Calculated properties

formula  space group  system  experimental value  method  remark  result
alpha-V2O5  Pmmn  (010) surface, 17.5 Å film  -  PBEsol  -  valence band maximum below the vacuum level 6.66 eV
SSeSn$_2$  -  two-dimensional structure  -  HSE06@PBE  -  calculated band gap 1.23 eV
δ-NW  -  C$_\text{N}$ center, substituted fraction x = 1/18  -  LDA  doubtful: it includes the strain energy of another functional's geometry  substitutional energy 0.51 eV
NbO$_5$Ta  #31  (100)-oriented surface, thickness t = 5.8 Å  -  PBE  -  valence band maximum below the vacuum level 6.18 eV
Hf$_3$Si$_8$Ta  #21  neutral V$_\text{Si}$ center (next to 4 Hf, 9 Si and 1 Ta), 24 atoms/cell  -  LAK  -  DOS within ~0.4 eV of E$_F$ 0.317 states/eV per atom
Lu$_2$O$_2$S  #46  -  -  PBEsol  -  conduction-band effective mass 0.45 m₀
NaCu2  Fd-3m  -  -  r²SCAN+SOC  -  DOS within ~0.4 eV of E$_F$ 0.275 states/eV per atom
Ge$_4$Si  #12  Al$_\text{Ge}$ center (site 2 of 4), substituted fraction x = 1/24  -  rev-vdW-DF2  doubtful  substitutional energy 0.05 eV
CuO$_8$ScW$_2$  #15  -  -  HSE06  -  calculated band gap 1.71 eV
HfNi$_2$Sn$_2$Ti  #31  -  -  PBE  -  lattice parameter along the a axis 4.272 Å; b-axis length 8.533 Å; c-axis lattice parameter 6.049 Å; ρ$_{calc}$ 8.753 g/cc; mean distance to the closest neighbouring atom 2.577 Å; minimum distance between any two atoms 2.560 Å
vacancy-ordered double perovskite Cl$_6$Cs$_2$Sn  -  (111)-oriented surface, thickness t = 11.9 Å  -  PBEsol  -  electron affinity χ 4.03 eV
AuLi$_2$Mg$_3$  #164  (10$\bar{1}$0)-oriented surface, thickness t = 12.0 Å  -  PBEsol  -  electron work function 3.24 eV
AlGa$_2$N$_3$  #42  -  -  rVV10  -  b-axis length 9.777 Å; c-axis lattice parameter 5.468 Å; ρ$_{calc}$ 4.115 g/cc; mean distance to the closest neighbouring atom 1.830 Å; average distance between Al and its 3 nearest neighbours 1.810 Å
AlN$_2$Sc  #166  -  -  HSE06  -  calculated direct band gap 3.927 eV
BiSb$_5$Te$_9$  #8  two-dimensional structure, layer count 1  -  PBE+D3(BJ)  -  valence band maximum below the vacuum level 4.96 eV
LaN$_2$OTa  #69  Si$_\text{N}$ center (6-fold site), substituted fraction x = 1/12  -  PET-OMat-S (machine-learned potential)  -  substitutional energy 5.60 eV
BeCaGe$_2$Zn  #129  (100)-oriented surface, thickness t = 4.0 Å  -  PBE  -  DOS within ~0.2 eV of E$_F$ 0.446 states/eV per atom
O$_2$Zr  #68  neutral Kr$_\text{i}$ center, +2% biaxial strain in the (110) plane, 24-atom supercell  undoped O2Zr (phase not stated): band gap = 5.8 eV (indirect)  HSE06@PBE  -  calculated max. energy gap near E$_F$ 5.257 eV; calculated HOMO-LUMO energy gap ΔE$_{HL}$ 5.257 eV
CoMnSb$_6$  #12  neutral V$_\text{Mn}$ center, 32 atoms/cell  -  PBEsol  -  average outward displacement of the defect's nearest neighbors -0.056 Å; maximum atomic displacement in the host lattice 0.068 Å
Ga$_2$SSe  -  neutral V$_\text{S}$ center in a sheet, 36 atoms/cell  -  PBE  -  vertical height h between the lowest and highest atoms 4.943 Å; average outward displacement of the defect's nearest neighbors -0.190 Å; maximum atomic displacement in the host lattice 0.222 Å
HfMoN$_2$  #187  vanadium substitutional on Mo, 11.1% V substitution  -  PBEsol  -  lattice parameter along the a axis 2.969 Å; c-axis lattice parameter 5.489 Å; mean distance between the dopant and its 6 nearest neighbours 2.127 Å; change in average atomic volume -0.680 %
Ga2AlPAs2  I-4m2  -  -  PBEsol  -  elastic stiffness coefficient c$_{13}$ 54.40 GPa; elastic stiffness coefficient c$_{33}$ 117.2 GPa; elastic stiffness coefficient c$_{44}$ 56.47 GPa
BiSbSe$_2$Te  #160  two-dimensional structure, 2L  -  PBEsol  -  valence band maximum below the vacuum level 5.34 eV
Pb$_3$S$_2$Se  #164  -  -  PBE  -  Hill-averaged shear modulus G$_H$ 30.10 GPa; Hill Young's modulus E$_H$ 75.53 GPa; elastic stiffness coefficient c$_{11}$ 89.21 GPa; elastic stiffness coefficient c$_{12}$ 26.84 GPa; elastic stiffness coefficient c$_{13}$ 38.17 GPa